Computed values

cubic Cs3SeO4H [P-43m, no. 215] by MACE-MPA-0 (machine-learned potential) (remark: without LO-TO splitting) -> highest optical phonon frequency at Γ 743 cm⁻¹